Relaxed structures from a DFT study of InAs (F-43m); under a constant hydrostatic pressure of 4 GPa, in shear on (111) along [11-2]

They can include metastable forms, forms that only their symmetry keeps from distorting, and reference structures, such as a clean host or a free molecule. Many lattices were held, and may come from another functional.

The crystal (InAs), relaxed in r2SCAN with the lattice free, under a hydrostatic pressure of 4 GPa:
{"group": "F-43m", "cell": {"a": 5.988}, "sites": [["As", "4c", 0.25, 0.25, 0.25], ["In", "4a", 0, 0, 0]]}

The crystal (InAs), relaxed in r2SCAN with its shear strain held at 1.4% and its other strains free, under a hydrostatic pressure of 4 GPa:
{"group": "Cm", "cell": {"a": 7.3, "b": 4.244, "c": 4.259, "beta": 125.56}, "sites": [["As", "2a", 0.2503, 0.5, 0.2506], ["In", "2a", 0.4997, 0.5, 0.9994]]}

The crystal (InAs), relaxed in r2SCAN with its shear strain held at 3.5% and its other strains free, under a hydrostatic pressure of 4 GPa:
{"group": "Cm", "cell": {"a": 7.254, "b": 4.257, "c": 4.297, "beta": 126.04}, "sites": [["As", "2a", 0.2509, 0.5, 0.2515], ["In", "2a", 0.4991, 0.5, 0.9985]]}

The crystal (InAs), relaxed in r2SCAN with its shear strain held at 7% and its other strains free, under a hydrostatic pressure of 4 GPa:
{"group": "Cm", "cell": {"a": 7.178, "b": 4.284, "c": 4.359, "beta": 126.9}, "sites": [["As", "2a", 0.2518, 0.5, 0.2528], ["In", "2a", 0.4982, 0.5, 0.9972]]}

The crystal (InAs), relaxed in r2SCAN with its shear strain held at 10.5% and its other strains free, under a hydrostatic pressure of 4 GPa:
{"group": "Cm", "cell": {"a": 7.109, "b": 4.312, "c": 4.42, "beta": 127.86}, "sites": [["As", "2a", 0.2527, 0.5, 0.2538], ["In", "2a", 0.4973, 0.5, 0.9962]]}

The crystal (InAs), relaxed in r2SCAN with its shear strain held at 14% and its other strains free, under a hydrostatic pressure of 4 GPa:
{"group": "Cm", "cell": {"a": 7.048, "b": 4.34, "c": 4.482, "beta": 128.9}, "sites": [["As", "2a", 0.2536, 0.5, 0.2548], ["In", "2a", 0.4964, 0.5, 0.9952]]}

The crystal (InAs), relaxed in r2SCAN with its shear strain held at 17.5% and its other strains free, under a hydrostatic pressure of 4 GPa:
{"group": "Cm", "cell": {"a": 6.99, "b": 4.368, "c": 4.542, "beta": 129.99}, "sites": [["As", "2a", 0.2546, 0.5, 0.2557], ["In", "2a", 0.4954, 0.5, 0.9943]]}

The crystal (InAs), relaxed in r2SCAN with its shear strain held at 21% and its other strains free, under a hydrostatic pressure of 4 GPa:
{"group": "Cm", "cell": {"a": 6.938, "b": 4.397, "c": 4.602, "beta": 131.12}, "sites": [["As", "2a", 0.2557, 0.5, 0.2565], ["In", "2a", 0.4943, 0.5, 0.9935]]}

The crystal (InAs), relaxed in r2SCAN with its shear strain held at 24.5% and its other strains free, under a hydrostatic pressure of 4 GPa:
{"group": "Cm", "cell": {"a": 6.89, "b": 4.423, "c": 4.663, "beta": 132.26}, "sites": [["As", "2a", 0.257, 0.5, 0.2576], ["In", "2a", 0.493, 0.5, 0.9924]]}

The crystal (InAs), relaxed in r2SCAN with its shear strain held at 28% and its other strains free, under a hydrostatic pressure of 4 GPa:
{"group": "Cm", "cell": {"a": 6.846, "b": 4.447, "c": 4.723, "beta": 133.41}, "sites": [["As", "2a", 0.2585, 0.5, 0.2589], ["In", "2a", 0.4915, 0.5, 0.9911]]}

The crystal (InAs), relaxed in r2SCAN with its shear strain held at 35% and its other strains free, under a hydrostatic pressure of 4 GPa:
{"group": "Cm", "cell": {"a": 6.77, "b": 4.475, "c": 4.734, "beta": 134.26}, "sites": [["As", "2a", 0.4998, 0, 0.7362], ["In", "2a", 0.0002, 0, 0.0138]]}

The crystal (InAs), relaxed in r2SCAN with its shear strain held at 31.5% and its other strains free, under a hydrostatic pressure of 4 GPa:
{"group": "Cm", "cell": {"a": 6.811, "b": 4.464, "c": 4.785, "beta": 134.57}, "sites": [["As", "2a", 0.2608, 0.5, 0.2609], ["In", "2a", 0.4892, 0.5, 0.9891]]}

The crystal (InAs), relaxed in r2SCAN with its shear strain held at 38.5% and its other strains free, under a hydrostatic pressure of 4 GPa:
{"group": "Cm", "cell": {"a": 6.73, "b": 4.476, "c": 4.62, "beta": 133.08}, "sites": [["As", "2a", 0.4996, 0, 0.7321], ["In", "2a", 0.0004, 0, 0.0179]]}

The crystal (InAs), relaxed in PBEsol with the lattice free, under a hydrostatic pressure of 4 GPa:
{"group": "F-43m", "cell": {"a": 5.963}, "sites": [["As", "4c", 0.25, 0.25, 0.25], ["In", "4a", 0, 0, 0]]}

The crystal (InAs), relaxed in PBEsol with its shear strain held at 1.4% and its other strains free, under a hydrostatic pressure of 4 GPa:
{"group": "Cm", "cell": {"a": 7.269, "b": 4.224, "c": 4.241, "beta": 125.53}, "sites": [["As", "2a", 0.2505, 0.5, 0.2509], ["In", "2a", 0.4995, 0.5, 0.9991]]}

The crystal (InAs), relaxed in PBEsol with its shear strain held at 3.5% and its other strains free, under a hydrostatic pressure of 4 GPa:
{"group": "Cm", "cell": {"a": 7.222, "b": 4.24, "c": 4.278, "beta": 126.02}, "sites": [["As", "2a", 0.2509, 0.5, 0.2517], ["In", "2a", 0.4991, 0.5, 0.9983]]}

The crystal (InAs), relaxed in PBEsol with its shear strain held at 7% and its other strains free, under a hydrostatic pressure of 4 GPa:
{"group": "Cm", "cell": {"a": 7.145, "b": 4.268, "c": 4.339, "beta": 126.88}, "sites": [["As", "2a", 0.2517, 0.5, 0.2528], ["In", "2a", 0.4983, 0.5, 0.9972]]}

The crystal (InAs), relaxed in PBEsol with its shear strain held at 10.5% and its other strains free, under a hydrostatic pressure of 4 GPa:
{"group": "Cm", "cell": {"a": 7.078, "b": 4.295, "c": 4.401, "beta": 127.87}, "sites": [["As", "2a", 0.2527, 0.5, 0.2539], ["In", "2a", 0.4973, 0.5, 0.9961]]}

The crystal (InAs), relaxed in PBEsol with its shear strain held at 14% and its other strains free, under a hydrostatic pressure of 4 GPa:
{"group": "Cm", "cell": {"a": 7.017, "b": 4.324, "c": 4.461, "beta": 128.92}, "sites": [["As", "2a", 0.2537, 0.5, 0.2548], ["In", "2a", 0.4963, 0.5, 0.9952]]}

The crystal (InAs), relaxed in PBEsol with its shear strain held at 17.5% and its other strains free, under a hydrostatic pressure of 4 GPa:
{"group": "Cm", "cell": {"a": 6.957, "b": 4.352, "c": 4.521, "beta": 130.0}, "sites": [["As", "2a", 0.2547, 0.5, 0.2557], ["In", "2a", 0.4953, 0.5, 0.9943]]}

The crystal (InAs), relaxed in PBEsol with its shear strain held at 21% and its other strains free, under a hydrostatic pressure of 4 GPa:
{"group": "Cm", "cell": {"a": 6.904, "b": 4.382, "c": 4.58, "beta": 131.13}, "sites": [["As", "2a", 0.2558, 0.5, 0.2566], ["In", "2a", 0.4942, 0.5, 0.9934]]}

The crystal (InAs), relaxed in PBEsol with its shear strain held at 28% and its other strains free, under a hydrostatic pressure of 4 GPa:
{"group": "Cm", "cell": {"a": 6.812, "b": 4.43, "c": 4.699, "beta": 133.43}, "sites": [["As", "2a", 0.259, 0.5, 0.2593], ["In", "2a", 0.491, 0.5, 0.9907]]}

The crystal (InAs), relaxed in PBEsol with its shear strain held at 31.5% and its other strains free, under a hydrostatic pressure of 4 GPa:
{"group": "Cm", "cell": {"a": 6.773, "b": 4.445, "c": 4.759, "beta": 134.59}, "sites": [["As", "2a", 0.2616, 0.5, 0.2616], ["In", "2a", 0.4884, 0.5, 0.9884]]}

The crystal (InAs), relaxed in PBEsol with its shear strain held at 24.5% and its other strains free, under a hydrostatic pressure of 4 GPa:
{"group": "Cm", "cell": {"a": 6.855, "b": 4.409, "c": 4.639, "beta": 132.27}, "sites": [["As", "2a", 0.2571, 0.5, 0.2577], ["In", "2a", 0.4929, 0.5, 0.9923]]}

The crystal (InAs), relaxed in RPBE with the lattice free, under a hydrostatic pressure of 4 GPa:
{"group": "F-43m", "cell": {"a": 6.098}, "sites": [["As", "4c", 0.25, 0.25, 0.25], ["In", "4a", 0, 0, 0]]}

The crystal (InAs), relaxed in RPBE with its shear strain held at 1.4% and its other strains free, under a hydrostatic pressure of 4 GPa:
{"group": "Cm", "cell": {"a": 7.435, "b": 4.32, "c": 4.338, "beta": 125.53}, "sites": [["As", "2a", 0.2504, 0.5, 0.2508], ["In", "2a", 0.4996, 0.5, 0.9992]]}

The crystal (InAs), relaxed in RPBE with its shear strain held at 3.5% and its other strains free, under a hydrostatic pressure of 4 GPa:
{"group": "Cm", "cell": {"a": 7.386, "b": 4.336, "c": 4.376, "beta": 126.02}, "sites": [["As", "2a", 0.2508, 0.5, 0.2515], ["In", "2a", 0.4992, 0.5, 0.9985]]}

The crystal (InAs), relaxed in RPBE with its shear strain held at 7% and its other strains free, under a hydrostatic pressure of 4 GPa:
{"group": "Cm", "cell": {"a": 7.312, "b": 4.361, "c": 4.44, "beta": 126.89}, "sites": [["As", "2a", 0.2517, 0.5, 0.2527], ["In", "2a", 0.4983, 0.5, 0.9973]]}

The crystal (InAs), relaxed in RPBE with its shear strain held at 10.5% and its other strains free, under a hydrostatic pressure of 4 GPa:
{"group": "Cm", "cell": {"a": 7.242, "b": 4.389, "c": 4.503, "beta": 127.84}, "sites": [["As", "2a", 0.2526, 0.5, 0.2538], ["In", "2a", 0.4974, 0.5, 0.9962]]}

The crystal (InAs), relaxed in RPBE with its shear strain held at 14% and its other strains free, under a hydrostatic pressure of 4 GPa:
{"group": "Cm", "cell": {"a": 7.18, "b": 4.418, "c": 4.566, "beta": 128.89}, "sites": [["As", "2a", 0.2535, 0.5, 0.2546], ["In", "2a", 0.4965, 0.5, 0.9954]]}

The crystal (InAs), relaxed in RPBE with its shear strain held at 17.5% and its other strains free, under a hydrostatic pressure of 4 GPa:
{"group": "Cm", "cell": {"a": 7.124, "b": 4.444, "c": 4.629, "beta": 129.97}, "sites": [["As", "2a", 0.2545, 0.5, 0.2555], ["In", "2a", 0.4955, 0.5, 0.9945]]}

The crystal (InAs), relaxed in RPBE with its shear strain held at 21% and its other strains free, under a hydrostatic pressure of 4 GPa:
{"group": "Cm", "cell": {"a": 7.071, "b": 4.472, "c": 4.691, "beta": 131.08}, "sites": [["As", "2a", 0.2557, 0.5, 0.2565], ["In", "2a", 0.4943, 0.5, 0.9935]]}

The crystal (InAs), relaxed in RPBE with its shear strain held at 24.5% and its other strains free, under a hydrostatic pressure of 4 GPa:
{"group": "Cm", "cell": {"a": 7.023, "b": 4.498, "c": 4.753, "beta": 132.23}, "sites": [["As", "2a", 0.2569, 0.5, 0.2576], ["In", "2a", 0.4931, 0.5, 0.9924]]}

The crystal (InAs), relaxed in RPBE with its shear strain held at 28% and its other strains free, under a hydrostatic pressure of 4 GPa:
{"group": "Cm", "cell": {"a": 6.982, "b": 4.522, "c": 4.815, "beta": 133.39}, "sites": [["As", "2a", 0.2585, 0.5, 0.2589], ["In", "2a", 0.4915, 0.5, 0.9911]]}

The crystal (InAs), relaxed in RPBE with its shear strain held at 35% and its other strains free, under a hydrostatic pressure of 4 GPa:
{"group": "Cm", "cell": {"a": 6.905, "b": 4.549, "c": 4.829, "beta": 134.27}, "sites": [["As", "2a", 0.4998, 0, 0.7362], ["In", "2a", 0.0002, 0, 0.0138]]}

The crystal (InAs), relaxed in RPBE with its shear strain held at 31.5% and its other strains free, under a hydrostatic pressure of 4 GPa:
{"group": "Cm", "cell": {"a": 6.946, "b": 4.539, "c": 4.879, "beta": 134.55}, "sites": [["As", "2a", 0.2607, 0.5, 0.2608], ["In", "2a", 0.4893, 0.5, 0.9892]]}
